First-principles data

Ge–Ge bond breaking in Ge(OH)3–GeH3 by neutral HF accompanied by H3O⁺ in aqueous medium, a molecular model of germanium, 3 further explicit waters, etchant at 1 mol/L, its parts already together, associative path by ωB97M-V/SMD//B3LYP-D4 (remark: this method missed its lab check) → reactant complex (RC) electronic energy relative to infinitely separated reactants -55.9 kJ/mol, Eel(TS1) − Eel(separated reactants) for Ge–F bond formation with 2 H transfers -28.7 kJ/mol, ΔE_elec of the first intermediate (adduct) vs. separated reactants -68.0 kJ/mol, TS2 electronic energy relative to separated reactants (Ge-Ge bond breaking, 2 H transfers) 99.1 kJ/mol, ΔE_elec of INT2 (bond broken, new group on the center) vs. separated reactants 93.5 kJ/mol, electronic energy of the third transition state (hydrogen transfer) with respect to the separated reactants 102.3 kJ/mol